DFT results

Task: estimate the rVV10 result for Zn2MnI6 in P-31m.
Answer: volume 33 Å³ per atom

Q: What does LDA give for orthorhombic Zn2PN3 in #36 (uniaxial strain ∥ [100]: +2%)?
A: The volume is 10 Å³ per atom.

Q: What does r2SCAN give for hexagonal Y3AgZn3Si2 in #189?
A: The volume is 19 Å³ per atom.

Q: What does HSE06 give for monoclinic Ga3InAsSb2P in #6?
A: The volume is 26 Å³ per atom.